Computed values

Q: What does DD-r2SCAN give for Fe on Ga's site next to Hf on Ga's site in beta-Ga2O3 (C2/m) (in its lowest form at each charge) (remark: not checked against measurements)?
A: The relaxation volume in charge state 0 is 12.7 Å3.

Task: estimate the hybrid DFT (HSE06) result for a vacancy–sulfur defect pair (Va_{Ga}–S_{P}) in GaP (lowest formation energy configuration for each q) (remark: the spin is unsure; not checked against measurements).
Answer: relaxation volume in charge state 0 -7.6 Å3, dE_f/dε for biaxial strain in the (001) plane, tension positive, q = 0 48 meV/%, strain derivative of the defect formation energy for uniaxial stress along [110] (tensile strain positive), charge state 0, minimum over defect orientations -4 meV/% and highest slope of formation energy vs. tensile strain among defect orientations, uniaxial stress along [110], charge 0 51 meV/%

Q: What does DFT (r2SCAN) give for an antimony interstitial in cubic BAs (F-43m) (lowest-energy structure on the migration pathway) (remark: not checked against measurements)?
A: The relaxation volume in charge state +1 with the Fermi level at the valence band maximum is 40.1 Å3 and the V_rel (q = +1, E_F = CBM) is 39.0 Å3.

Q: What does DD-r2SCAN give for a titanium–silicon defect pair (Ti_{Hf}–Si_{Hf}) in HfSiO4 (I41/amd) (lowest formation energy configuration for each q) (remark: not checked against measurements)?
A: The relaxation volume in charge state +1 with the Fermi level at the valence band maximum is -16.9 Å3 and the V_rel (q = +1, E_F = CBM) is -13.0 Å3.

Q: What does DFT (r2SCAN) give for the rearranged defect that began as C on Zr's site in Zr2Si (I4/mcm) (remark: a host atom left its site as it relaxed)?
A: The relaxation volume V_rel calculated with a supercell of 192 lattice sites is -9.1 Å3, the separation between the defect atom and its nearest Si neighbour is 1.89 Å and the displacement of the C defect atom from its original site is 1.37 Å.

Task: estimate the hybrid DFT (HSE06) result for a cobalt atom occupying an yttrium lattice site in cubic Y2O3 (Ia-3) (lowest formation energy configuration for each q) (remark: not checked against measurements).
Answer: relaxation volume in charge state -1 with the Fermi level at the valence band maximum -5.4 Å3 and V_rel (q = -1, E_F = CBM) -10.1 Å3

Task: estimate the hybrid DFT (HSE06) result for an antimony atom occupying a germanium lattice site in rutile GeO2 (lowest formation energy configuration for each q) (remark: not checked against measurements).
Answer: relaxation volume in charge state +1 with the Fermi level at the valence band maximum 6.5 Å3, V_rel (q = +1, E_F = CBM) 15.0 Å3, sensitivity of the defect formation energy to biaxial tensile strain in the (001) plane, charge state +1, electron chemical potential at the VBM -100 meV/% and formation energy change per unit tensile strain under [100] uniaxial stress, q = +1, E_F at the valence band maximum -28 meV/%

Task: estimate the DFT (r2SCAN) result for a scandium atom occupying a silicon lattice site in Si2N2O (Cmc21) (lowest formation energy configuration for each q) (remark: not checked against measurements).
Answer: relaxation volume in charge state -1 with the Fermi level at the valence band maximum 15.5 Å3, V_rel (q = -1, E_F = CBM) 4.8 Å3, sensitivity of the defect formation energy to biaxial tensile strain in the (001) plane, charge state -1, electron chemical potential at the VBM -246 meV/% and formation energy change per unit tensile strain under [100] uniaxial stress, q = -1, E_F at the valence band maximum -140 meV/%

Task: estimate the DFT (r2SCAN) result for Si on As's site next to Si on As's site in zinc-blende GaAs (F-43m) (in its lowest form at each charge).
Answer: relaxation volume in charge state 0 -2.1 Å3, (dE_f/dε_∥)_min over orientations, (001) biaxial strain, tension positive, q = 0 -17 meV/%, max. slope of formation energy vs. (001) biaxial tensile strain across orientational variants of the defect, charge 0 68 meV/%, strain derivative of the defect formation energy for uniaxial stress along [110] (tensile strain positive), charge state 0, minimum over defect orientations -35 meV/% and highest slope of formation energy vs. tensile strain among defect orientations, uniaxial stress along [110], charge 0 102 meV/%

Q: What does DD-r2SCAN give for Al on Si's site next to O on N's site in β-Si3N4 (P63/m) (in its lowest form at each charge) (remark: not checked against measurements)?
A: The relaxation volume in charge state 0 is 2.5 Å3, the dE_f/dε for biaxial strain in the (001) plane, tension positive, q = 0 is -39 meV/%, the strain derivative of the defect formation energy for uniaxial stress along [100] (tensile strain positive), charge state 0, minimum over defect orientations is -29 meV/% and the highest slope of formation energy vs. tensile strain among defect orientations, uniaxial stress along [100], charge 0 is 7 meV/%.

Task: estimate the DFT (r2SCAN) result for a vacancy–chlorine defect pair (Va_{Si}–Cl_{C}) in 4H-SiC (lowest formation energy configuration for each q) (remark: not checked against measurements).
Answer: relaxation volume in charge state 0 7.8 Å3, dE_f/dε for biaxial strain in the (001) plane, tension positive, q = 0 -165 meV/%, strain derivative of the defect formation energy for uniaxial stress along [100] (tensile strain positive), charge state 0, minimum over defect orientations -81 meV/% and highest slope of formation energy vs. tensile strain among defect orientations, uniaxial stress along [100], charge 0 -54 meV/%

Task: estimate the hybrid DFT (HSE06) result for Hf on Sc's site next to a vacancy of Sc in cubic Sc2O3 (Ia-3) (in the lowest form on its migration path) (remark: not checked against measurements).
Answer: relaxation volume in charge state -2 with the Fermi level at the valence band maximum 8.8 Å3 and V_rel (q = -2, E_F = CBM) 6.2 Å3

Task: estimate the hybrid DFT (HSE06) result for a hydrogen–beryllium defect pair (H_{i}–Be_{B}) in zinc blende BN (lowest formation energy configuration for each q) (remark: the pair may not be bound; not checked against measurements).
Answer: relaxation volume in charge state -2 with the Fermi level at the valence band maximum 7.8 Å3, V_rel (q = -2, E_F = CBM) 6.7 Å3, minimum dE_f/dε over defect orientations for biaxial tensile strain in the (001) plane, q = -2, E_F at the VBM -315 meV/%, maximum dE_f/dε over defect orientations for biaxial tensile strain in the (001) plane, q = -2, E_F at the VBM -292 meV/%, rate of change of the formation energy with uniaxial-stress tensile strain along [110], q = -2, Fermi energy at the valence band edge, lowest value over orientations -190 meV/% and maximum strain derivative of the defect formation energy over orientations, uniaxial tension along [110], charge state -2, Fermi level at the VBM -128 meV/%

Task: estimate the DD-r2SCAN result for a technetium atom occupying an aluminum lattice site in alpha-Al2O3 (R-3c) (lowest formation energy configuration for each q) (remark: not checked against measurements).
Answer: relaxation volume in charge state 0 7.8 Å3

Task: estimate the DD-r2SCAN result for interstitial B in ZrSiO4 (I41/amd) (in the lowest form on its migration path) (remark: a rival form or path lies close; not checked against measurements).
Answer: relaxation volume in charge state -1 with the Fermi level at the valence band maximum 13.8 Å3 and V_rel (q = -1, E_F = CBM) 9.5 Å3

Task: estimate the DD-r2SCAN result for F on O's site next to Hf on La's site in hexagonal La2O3 (P-3m1) (in its lowest form at each charge) (remark: not checked against measurements).
Answer: relaxation volume in charge state +1 with the Fermi level at the valence band maximum -2.7 Å3 and V_rel (q = +1, E_F = CBM) -2.3 Å3